First-principles data

clean W(110), bis(cyclopentadienyl)dihydridomolybdenum adsorbed on a full inhibitor layer of acetylacetone (enol) (bound by Hacac → C5H7O2* + ½ H2; 2.7 per nm²), less one molecule per cell,, in-plane cell area 1.48 nm² by r2SCAN+rVV10 (remark: not checked against measurements) -> molecular adsorption energy (negative if bound) -2.69 eV
wurtzite Al0.67Sc0.33N with Ca on 8.33% of the cation sites and Hf on 8.33% of the cation sites, stress-free, one quasi-random Al24Sc16Hf4Ca4N48 cell, single domain by r²SCAN (remark: not checked against measurements; functionals disagree widely) -> piezoelectric constant e33 3.02 C/m²
rutile germania, carbon incorporated on the germanium sublattice (C_Ge) by HSE -> emission width at 300 K (electron capture at charge +1) 0.77 eV
amorphous mixed oxide of indium, gallium and zinc in the atomic proportions 4:1:1, H atom (of a hydroxyl; nearest O at 0.974 and 1.97 Å; its O has Zn at 1.92 Å (which has 5 O), In at 2.26 Å (5 O)) at interstitial H (charge -1; as a hydroxyl; nearest metals Zn at 2.5 Å, In at 2.8 Å, In at 2.8 Å, Ga at 3.0 Å and Ga at 3.1 Å) by LAK on r2SCAN geometries (remark: such values missed their lab check, which had only other elements; a learned potential made the glass; it may ionize in a larger cell; metals trap two of the electrons, and in HSE06 such forms are almost never as stable as charge +1) -> quadrupole coupling C_Q of ²H 0.268 MHz, field-gradient asymmetry η 0.04